First-principles data

r²SCAN+rVV10 predicts that WMo3Te2Se2S4 in P3m1 (at 600 kelvin) (remark: metallic, and in good metals electrons carry most of the heat; the lattice part leaves out scattering by electrons, so may be too high) has a lattice contribution to the thermal conductivity of 20 W/(m·K), a monoisotopic lattice thermal conductivity of 21 W/(m·K), a polycrystalline lattice thermal conductivity (100 nm grain size) of 11 W/(m·K), a lattice thermal diffusivity of 9.9 mm²/s, a constant-volume volumetric heat capacity ρc_v of 1.97 MJ/(m³ K) and a heat-capacity-weighted phonon–phonon linewidth in per cent of frequency of 0.67.